Simulation summary

compound; space group; functional; result
monoclinic Na4Se6Si2Sn; C2; r²SCAN; "hole mass (at 8° from [101]) 0.61 m_e; hole mass (along b) 1.8 m_e; hole mass (at 15° from [10−1]) 2.4 m_e"
triclinic C20H25NO4; P1; r2SCAN+rVV10; "hole mass (along b) 0.77 m_e; hole mass (at 2° from a) 12 m_e"